Computed values

F⁻-induced Si–N bond scission in Si(NH2)2F-NHSiH3 (a cluster representing silicon nitride) in water, no further explicit waters, etchant at 1 mol/L, associative path
functional: PBE0-D3(BJ)/SMD//B3LYP-D4
remark: this method missed its lab check; the change with temperature is unreliable; with so few waters the separated reactants lie too high, so the etchant seems too reactive; ωB97M-V's Si-N barriers are far below those from measured etch rates
per-bond log10 TST rate (rate in s⁻¹) for 1 M etchant at T = 80 °C: -5.0

amorphous phase of Si4O5N2, reaction Si-N + HF → Si-F + H-N of one molecule with one Si-N bond, for one typical Si–N bond of length 1.73 Å, Si bound to 2 O and 2 N, departing N bound to 3 Si, Si–N–Si angles of 107° and 129° to this bond
functional: r2SCAN+rVV10
remark: this method missed its lab check on reaction energies; a learned potential made the glass; the attacked bond doesn't fully break
Gibbs energy of reaction ΔrG (25 °C, all partial pressures 1 bar): 0.84 eV
Gibbs energy of reaction ΔrG (400 °C, all partial pressures 1 bar): 1.44 eV
Gibbs energy of reaction ΔrG (900 °C, all partial pressures 1 bar): 2.22 eV